Simulation summary

Formula  Symmetry  System  Method  Remark  Specific surface energy [J/m^2]
rhombohedral SrCu(11-20) surface  No. 166  6.4 Å thick  optB88-vdW  doubtful: it includes the strain energy of another functional's geometry  0.68
cubic TaRhCuGa(110) surface  No. 216  6.5 Å thick  r2SCAN  -  1.95
triclinic CsInBr$_{3}$(010) surface  No. 2  7.5 Å thick  PBEsol  -  0.11
orthorhombic Ca$_{3}$Ga$_{2}$Ge$_{2}$(010) surface  No. 71  11.1 Å thick  HSE06  doubtful: it includes the strain energy of another functional's geometry  1.00
Ta3W4Mo2  P-3m1  (10-10) surface, 7.8 Å film  EAM (force field)  -  2.67
orthorhombic Pd$_{2}$NiTe$_{2}$(010) surface  No. 72  22.5 Å thick  r2SCAN  -  0.18
rhombohedral Au$_{2}$Ag$_{3}$(0001) surface  No. 166  11.8 Å thick  HSE06  doubtful: it includes the strain energy of another functional's geometry  0.82
CaRuO3  Pnma  (001) surface, 7.9 Å film  HSEsol  doubtful: it includes the strain energy of another functional's geometry  1.44
rhombohedral chromium aluminium carbide(11-20) surface  No. 166  5.6 Å thick  HSE12s  doubtful: it includes the strain energy of another functional's geometry  1.37
tetragonal ZnSnBi$_{2}$(110) surface  No. 122  6.9 Å thick  PET-OMat-S (machine-learned potential)  -  0.30
rhombohedral Mo$_{2}$GaC(11-20) surface  No. 160  9.0 Å thick  SevenNet-l3i5 (machine-learned potential)  -  2.19
trigonal TaWCo$_{4}$(10-10) surface  No. 164  12.1 Å thick  AM05  doubtful: it includes the strain energy of another functional's geometry  3.44
tetragonal AlBN$_{2}$(100) surface  No. 115  12.6 Å thick  PBEsol  -  1.98
tetragonal YNbSi(100) surface  No. 129  5.9 Å thick  MACE-MPA-0 (machine-learned potential)  -  1.58
RbCaCl3  R3c  (11-20) surface, 11.3 Å film  BEEF-vdW  doubtful: it includes the strain energy of another functional's geometry  0.32
NbWMo4  Cmm2  (010) surface, 6.7 Å film  MACE-MPA-0 (machine-learned potential)  -  2.79
monoclinic NiAgZn$_{4}$(100) surface  No. 12  4.3 Å thick  PBEsol  -  1.20
tetragonal Sr$_{4}$Bi$_{2}$O(100) surface  No. 107  7.5 Å thick  PBEsol  -  0.77
tetragonal Hf$_{5}$CuZn$_{4}$(110) surface  No. 123  9.2 Å thick  PBEsol  -  1.97
monoclinic BaAs$_{3}$(010) surface  No. 14  11.7 Å thick  SevenNet-0 (machine-learned potential)  -  0.27
RhAsS  Pca21  (010) surface, 11.5 Å film  HSE06  -  1.59
monoclinic In$_{3}$AlN$_{2}$As$_{2}$(010) surface  No. 8  5.5 Å thick  r2SCAN  -  0.60
hexagonal CrRh$_{2}$(0001) surface  No. 194  12.7 Å thick  r2SCAN+rVV10  -  1.88
monoclinic In$_{3}$GaAl$_{2}$N$_{6}$(100) surface  No. 5  14.9 Å thick  MS0  doubtful: it includes the strain energy of another functional's geometry  1.82